DFT results

LiYPCl (R3m, no. 160) ((0001) plane strained biaxially by +2.25%, remaining dimensions unchanged) was studied in PET-MAD-S 1.6+D3(BJ) (machine-learned potential), where its total energy per atom referenced to zero strain equals 7.833 meV atom⁻¹ and its average in-plane normal stress (+ tensile, − compressive) equals 2.481 GPa.